Simulation summary

Calculations on Mn5Fe (Cm) (-1.6% biaxial strain in the (100) plane) with PET-OMat-S (machine-learned potential) yield a strain-induced change in total energy of 6.914 meV per atom and an average in-plane stress (tensile positive) of -6.674 GPa. Calculations on Nb4Mo3Ru (Pmmm) (+1% biaxial strain in the (001) plane) with PET-OMat-S (machine-learned potential) yield a strain-induced change in total energy of 3.098 meV per atom and an average in-plane stress (tensile positive) of 2.921 GPa. With CHGNet 0.3.0 (machine-learned potential), we obtain for ZnMn2CrO6 (R3, no. 146) ((0001) biaxial strain, ε = +0.75%) a strain-induced change in total energy of 0.755 meV per atom and an average in-plane stress (tensile positive) of 1.576 GPa. Calculations on CrCo2PdN (P4/mmm) (+2.4% uniaxial strain along [001]) with DFT (PBEsol) (remark: doubtful: two programs disagree under PBEsol) yield a strain-induced change in total energy of 7.198 meV per atom and a σ (uniaxial, tension positive) of 8.514 GPa. With PET-OMat-S (machine-learned potential), we obtain for MoRuIrO6 (P3m1, no. 156) ((0001) biaxial strain, ε = -3.6%) a strain-induced change in total energy of 30.78 meV per atom and an average in-plane stress (tensile positive) of -9.744 GPa. Calculations on V3FeAl2C2 (P3m1) (+2% biaxial strain in the (0001) plane) with PET-OMat-S (machine-learned potential) yield a strain-induced change in total energy of 9.062 meV per atom and an average in-plane stress (tensile positive) of 5.990 GPa. With SevenNet-0 (machine-learned potential), we obtain for LaYO2Te (I4mm) (-2.4% biaxial strain in the (001) plane) a strain-induced change in total energy of 11.55 meV per atom and an average in-plane stress (tensile positive) of -3.691 GPa. Calculations on Pb4CdS4Te (I4/m, no. 87) (uniaxially strained by -0.5% along [100]) with r2SCAN meta-GGA yield a strain-induced change in total energy of 0.177 meV per atom and a σ (uniaxial, tension positive) of -0.369 GPa. Calculations on PoSe3 (Im-3m, no. 229) ((001) biaxial strain, ε = +0.75%) with PET-MAD-S 1.6 (machine-learned potential) yield a strain-induced change in total energy of 1.055 meV per atom and an average in-plane stress (tensile positive) of 0.883 GPa. Calculations on CoNiB (Aem2, no. 39) ((100) biaxial strain, ε_∥ = +1.5%, ε_⊥ = 0) with PET-OMat-S (machine-learned potential) yield a strain-induced change in total energy of 6.751 meV per atom and an average in-plane stress (tensile positive) of 7.979 GPa. Calculations on NiPtAu2Ag4 (Pm) (+3% biaxial strain in the (001) plane, other dimensions held) with CHGNet 0.3.0 (machine-learned potential) yield a strain-induced change in total energy of 19.05 meV per atom and an average in-plane stress (tensile positive) of 5.181 GPa. Calculations on AuBe5-type UNi5 ((111) biaxial strain, ε_∥ = +4.5%, ε_⊥ = 0) with r2SCAN+SOC yield a strain-induced change in total energy of 65.44 meV per atom and an average in-plane stress (tensile positive) of 16.63 GPa. With HSE06 hybrid DFT, we obtain for Cd2InVAs4 (I-4, no. 82) ((001) biaxial strain, ε = +0.75%) a strain-induced change in total energy of 0.575 meV per atom and an average in-plane stress (tensile positive) of 0.465 GPa. With PET-OMat-S (machine-learned potential), we obtain for Nb5Mn (P4/mmm, no. 123) (uniaxially strained by +1% along [100]) a strain-induced change in total energy of 0.937 meV per atom and a σ (uniaxial, tension positive) of 1.722 GPa. Calculations on Hg2Mg5S4Se3 (R3m, no. 160) ((11-20) biaxial strain, ε = +4.5%) with PET-MAD-S 1.6+D3(BJ) (machine-learned potential) yield a strain-induced change in total energy of 25.36 meV per atom and an average in-plane stress (tensile positive) of 3.740 GPa. Calculations on CrCo2 (Cmcm, no. 63) ((001) biaxial strain, ε = -2%) with MEAM (force field) yield a strain-induced change in total energy of 7.205 meV per atom and an average in-plane stress (tensile positive) of -5.336 GPa.